{"compound": "scheelite-type neodymium tantalate", "method": "HSE", "remark": "4f levels left out", "calculated smallest direct gap [eV]": 6.41}
{"compound": "Ni21In2P6", "space_group": "Fm-3m", "method": "r²SCAN", "bulk modulus K [GPa]": 203}
{"compound": "Li2BaGeTe4", "space_group": "I-42m", "method": "r2SCAN+rVV10", "total magnetic moment per atom [μ_B/atom]": 0.00}
{"compound": "(110) NbMo2O6 surface", "space_group": "P42/mnm", "method": "r²SCAN", "surface energy σ [J m-2]": 1.07}
{"compound": "CaPd3Ti4O12", "space_group": "Im-3", "method": "r²SCAN", "bulk modulus K [GPa]": 232}
{"compound": "(11-20) phase II cesium nitrate surface", "method": "r2SCAN+rVV10", "surface energy σ [J m-2]": 0.28}
{"compound": "HfNi3", "space_group": "Pm-3m", "method": "r2SCAN, from the Fermi surface", "average unscreened plasma frequency [eV]": 2.45}
{"compound": "Si3C3H4", "space_group": "C2221", "method": "r²SCAN", "volume [A^3/atom]": 10.2}
{"compound": "L12 Pt3In", "space_group": "Pm-3m", "system": "(110) surface", "method": "r²SCAN", "surface energy σ [J m-2]": 1.58}
{"compound": "Mg9ScZr8N18", "space_group": "C2/m", "method": "r²SCAN", "total magnetic moment per atom [μ_B/atom]": 0.00}
{"compound": "Rb2Ni9In8Ga3", "space_group": "R-3m", "method": "r2SCAN+rVV10", "surface area fraction of the dominant form on the equilibrium crystal shape [%]": 84, "flatness of the minimum-surface-energy crystal shape": 9.49, "Wulff shape elongation": 1}
{"compound": "Ag2Au3Sc5O10", "space_group": "C2/m", "system": "N on O's site", "method": "the study of a defect in DD-RSH-CAM (with r2SCAN's lattice and size correction)", "DD-RSH-CAM acceptor transition level of the defect relative to the valence band maximum [eV]": 1.10, "min(E_T − E_V, E_C − E_T) for the deepest defect level in DD-RSH-CAM [eV]": 1.10}